| Crystal | Symmetry | Theory | Twist of the spin spiral [° per nm] | Period of the spin spiral [Å] |
|---|---|---|---|---|
| O24 Ru4 Sr8 Te1 W1 | P-1, no. 2 | r²SCAN | 189 | 19 |